DFT results

At the r²SCAN level, Al3O5 (Immm, orthorhombic) shows a volume of 9.0 Å³/atom.
At the r²SCAN level, TiMo4Ga2 (Pmm2, orthorhombic) shows a volume of 15.1 Å³/atom.
At the PBEsol level, BaCoZnAs2 (I-4m2, tetragonal) shows a volume of 20.1 Å³/atom.
At the r²SCAN level, PrZn3GaN4 (P21/m, monoclinic) (no spin) shows a volume of 12.7 Å³/atom.
According to r²SCAN, TlRuO4 (Imma, orthorhombic) has a volume of 12.8 Å³/atom.
At the r2SCAN+rVV10 level, Bi2Mg8Te5 (I-4m2, tetragonal) shows a volume of 32.5 Å³/atom.
According to r2SCAN+rVV10, Mg3AgSb3 (P-6m2, hexagonal) has a volume of 23.9 Å³/atom.
According to r²SCAN, InNbO3 (Fd-3m) has a volume of 14.8 Å³/atom.